DFT-PBEsol gives Ge1 La2 Ni3 (P-6m2, hexagonal) (biaxially strained by +0.5% in the (0001) plane) (remark: without LO-TO splitting) a highest zone-center phonon frequency of 243 cm-1.